Computed values

Q: What does DFT (PBEsol) give for PbMnF6 in R-3 (remark: doubtful)?
A: The max. atomic spin moment ms is 2.490 μ_B.

Q: What does r2SCAN+SOC give for MnSe in I-4m2?
A: The max. atomic spin moment ms is 4.370 μ_B and the maximum absolute local orbital moment is 0.008 μ_B.

Q: What does DFT (PBEsol) give for PtRhCu2 in Fm-3m?
A: The max. atomic spin moment ms is 0.511 μ_B.

Q: What does DD-r2SCANH give for CrBr2Cl in P1?
A: The max. atomic spin moment ms is 3.071 μ_B.

Task: estimate the DFT (PBEsol) result for Fr2Mn2BrCl5 in Amm2 (under uniaxial strain of +2.4% in the [100] direction) (remark: not the ground state).
Answer: max. atomic spin moment ms 4.434 μ_B, E(ε) − E(0) 2.253 meV atom⁻¹ and longitudinal stress in uniaxial tension (+) or compression (−) 1.025 GPa

Q: What does SOGGA give for CuNiGe3O8 in Cm?
A: The max. atomic spin moment ms is 1.575 μ_B and the enthalpy of mixing ΔH_mix from the C2/m end members Ni2Ge3O8 and Cu2Ge3O8 is 0.930 meV atom⁻¹.

Q: What does HSE06 hybrid DFT give for Au2RuBr6 in R-3?
A: The max. atomic spin moment ms is 0.831 μ_B.

Q: What does vdW-DF-cx give for MnHfO3 in R-3 (cell parameters taken from MnPtO3)?
A: The max. atomic spin moment ms is 4.370 μ_B.

Task: estimate the PBEsol+SOC result for Y3MoO6 in R-3 (remark: doubtful).
Answer: max. atomic spin moment ms 2.335 μ_B and maximum absolute local orbital moment 0.076 μ_B

Task: estimate the r2SCAN+D3(BJ) result for V3S3SeTe2 in Cm (cell parameters taken from Mo3S3SeTe2).
Answer: max. atomic spin moment ms 1.030 μ_B

Q: What does HSE06 hybrid DFT give for AgCuF6 in R-3 (under biaxial strain of -1.2% in the (11-20) plane)?
A: The max. atomic spin moment ms is 1.252 μ_B, the E(ε) − E(0) is 1.222 meV atom⁻¹ and the average in-plane stress (tensile positive) is -1.295 GPa.

Q: What does MS1 give for Sr2RuAlO6 in Fm-3m (under biaxial strain of +1% in the (001) plane) (remark: not the ground state)?
A: The max. atomic spin moment ms is 1.942 μ_B, the E(ε) − E(0) is 2.005 meV atom⁻¹ and the average in-plane stress (tensile positive) is 3.039 GPa.